Computed values

crystal & case & functional & remark & thermodynamic threshold (T = 0 K) [eV] \\
\hline
gas-phase EI fragmentation pathway ZrCl(NH2) + e⁻ → [ZrCl]⁺ + NH2 + 2e⁻ & - & B2GP-PLYP-D3(BJ)//ωB97X-D3(BJ) & not checked against measurements; a ground state's spin is unsure & 11.00 \\
the gas-phase dissociative ionization e⁻ + MoFCl3 → MoFCl2⁺ + Cl + 2 e⁻ & - & ωB97M-V//ωB97X-D3(BJ) & not checked against measurements & 12.47 \\
gas-phase negative ion formation via e⁻ + FCN → CF⁻ + N & parent molecule: cyanogen fluoride & CCSD(T)//ωB97X-D3(BJ) & not checked against measurements & 6.72 \\
gas-phase negative ion formation via e⁻ + ScCl2 → ScCl⁻ + Cl & - & r²SCAN-D4//ωB97X-D3(BJ) & not checked against measurements & 4.05 \\
gas-phase dissociative electron attachment e⁻ + Si(nPr)(OMe)2 → Si(nPr)(OMe)⁻ + OCH3 & - & ωB97M-V//ωB97X-D3(BJ) & not checked against measurements & 3.12 \\
O⁻ formation from gaseous LuOF by electron-induced ion-pair dissociation, leaving LuF⁺ & - & B2GP-PLYP-D3(BJ)//ωB97X-D3(BJ) & not checked against measurements & 10.77 \\
gas-phase EI fragmentation pathway PtBr2(CO)2 + e⁻ → [PtBr2(CO)]⁺ + CO + 2e⁻ & - & B2GP-PLYP-D3(BJ)//ωB97X-D3(BJ) & not checked against measurements & 11.13 \\
gas-phase dissociative ionization e⁻ + SeH(NMe2) → SeH + NMe2⁺ + 2 e⁻ & - & CCSD(T)//ωB97X-D3(BJ) & not checked against measurements; a ground state's spin is unsure; the ion is taken intact, though it has a lower isomer & 11.00 \\